First-principles data

Task: estimate the transition-state theory on r²SCAN+rVV10 result for the reaction N-H* + MoOCl4 → N-MoOCl3* + HCl on (101) surface of α-cristobalite SiO2 at a coverage of 4.9 NH2 nm⁻² (supercell area 1.63 nm², p_gas = 10 Pa) (remark: this method missed its lab check on sticking probabilities; the slab has a lower form; the surface is metastable, as it has a lower form).
Answer: Arrhenius activation energy for reaction from the adsorbed state (250 °C) 0.74 eV, log₁₀ of the Arrhenius prefactor for the surface reaction starting from the adsorbed state, in s⁻¹, at 250 °C 12.2, log10 k_fwd (k_fwd in s⁻¹, adsorbed reactant) at 250 °C 5.1 and log10 of the reaction probability per surface collision at 250 °C -1.4

Task: estimate the transition-state theory on r²SCAN+rVV10 result for the reaction O-H* + ZrCl4 → O-ZrCl3* + HCl at a full inhibitor layer of aniline (bound by aniline + OH* → C6H6N* + H2O; 4.2 per nm²), less one molecule per cell, on a-HfO2 slab with 6.7 surface OH per nm² (supercell area 1.19 nm², p_gas = 10 Pa) (remark: not checked against measurements; one patch of a glass that a learned potential made; with estimated vibrations).
Answer: Arrhenius activation energy for reaction from the adsorbed state (250 °C) 1.23 eV, log₁₀ of the Arrhenius prefactor for the surface reaction starting from the adsorbed state, in s⁻¹, at 250 °C 13.1, log10 k_fwd (k_fwd in s⁻¹, adsorbed reactant) at 250 °C 1.2, lg(k_rev/s⁻¹), T = 250 °C 11.4 and log10 of the reaction probability per surface collision at 250 °C -0.9

Q: What does transition-state theory on r²SCAN+rVV10 give for the reaction Si(OH)(OtBu)3 → Si(OtBu)3* + OH* (Si(OH)(OtBu)3 = tris(tert-butoxy)(hydroxy)silane) at a full inhibitor layer of butanethiol (bound by BuSH → C4H9S* + ½ H2; 6.1 per nm²) on clean (110) surface of tungsten (supercell area 1.48 nm², p_gas = 10 Pa) (remark: not checked against measurements; a surface atom is drawn up, over an unknown barrier; from a constrained structure, not a true saddle; its electronic state is in doubt; with estimated vibrations)?
A: The Arrhenius activation energy for reaction from the adsorbed state (250 °C) is 10.03 eV, the log₁₀ of the Arrhenius prefactor for the surface reaction starting from the adsorbed state, in s⁻¹, at 250 °C is 11.5, the log10 k_fwd (k_fwd in s⁻¹, adsorbed reactant) at 250 °C is -85.1 and the log10 of the reaction probability per surface collision at 250 °C is -99.8.

Task: estimate the transition-state theory on rev-vdW-DF2//r²SCAN+rVV10 result for the reaction Mo(MeCp)(CO)2(NO) → O* + C8H7MoNO2* (Mo(MeCp)(CO)2(NO) = dicarbonyl(methylcyclopentadienyl)(nitrosyl)molybdenum) at a full inhibitor layer of aniline (bound by aniline → C6H6N* + ½ H2; 4.5 per nm²), less one molecule per cell, on bare (100) face of TiN (supercell area 1.78 nm², p_gas = 10 Pa) (remark: not checked against measurements; from a constrained structure, not a true saddle; its electronic state is in doubt; the top may be a constrained point on the way into the layer; with estimated vibrations).
Answer: Arrhenius activation energy for reaction from the adsorbed state (250 °C) 0.72 eV and log10 k_fwd (k_fwd in s⁻¹, adsorbed reactant) at 250 °C 5.1